Computed values

FeWP2 (P-6m2) was studied in MACE-MPA-0 (machine-learned potential), where its formation energy from the elements equals -0.4 eV per atom.